## La5Sn3C in P63/mcm
DFT-r2SCAN results
remark: In frozen waves, with the same functional and other k-points, the mode nearest to the one at 22 cm⁻¹ lies at 34, so that frequency is doubtful
bulk modulus: 56 GPa

## LiInMo<sub>3</sub>O<sub>8</sub> in P3m1, no. 156
r2SCAN+U results
rms displacement at 298 K (O, c): 0.069 Å
rms displacement at 298 K (O, perpendicular to c): 0.068 Å